Simulation summary

## N occupying the oxygen site in amorphous 4:2:3 In-Ga-Zn oxide, oxygen site, original nearest neighbors: Ga 1.85 Å, In 2.09 Å, In 2.14 Å
HISS results
remark: a learned potential made the glass; not checked against measurements, and a related check on crystals missed; one site in one model; includes a lasting rearrangement of the glass
reaction energy for filling the oxygen vacancy with ½N2 (charge state 0 → -1, Fermi level at the CBM, negative if favorable): 0.23 eV
reaction energy for filling the oxygen vacancy with ½N2 (charge state +2 → -1, Fermi level at the CBM, negative if favorable): -0.43 eV